Within GFN1-xTB (tight binding), GeSi11 in Pmm2 is found to have an effective mass of electrons of 0.36 m_e.
Zn3PbTe4 in P63mc was studied in DFT (LDA), where its effective mass of electrons equals 0.15 m_e.
Within DFT-PBEsol, InAl5P2As4 in Pmm2 (-1.2% biaxial strain in the (010) plane) is found to have an effective mass of electrons of 0.30 m_e.
Within DFT-PBE, ordered In0.25Ga0.75N in Pm (+2% uniaxial strain along [010]) is found to have an effective mass of electrons of 0.10 m_e.
Experiment gives unstrained TiO2 (anatase, I41/amd) an electron mass of 1 m_e (smallest effective mass, slightly oxygen-deficient). Within GFN1-xTB (tight binding), rutile (TiO2) (+2.4% biaxial strain in the (110) plane, other dimensions held) is found to have an effective mass of electrons of 1.28 m_e.
PbBi2HfO6 in R3 was studied in PW91 (remark: doubtful), where its effective mass of electrons equals 0.83 m_e.
Zn3P2O8 in C2/c (+1.2% uniaxial strain along [001]) was studied in DFT-PBE, where its effective mass of electrons equals 0.44 m_e.
Within DFT-PBEsol, CaAl2ZrO6 in Imm2 is found to have an effective mass of electrons of 1.19 m_e.